Simulation summary

Within r2SCAN+SOC, a neutral Ba vacancy in Ba2Au3AgGa4 [No. 115] (30 atoms/cell) is found to have an electronic DOS in a window of about ±0.4 eV centered on the Fermi energy of 0.495 states/eV per atom.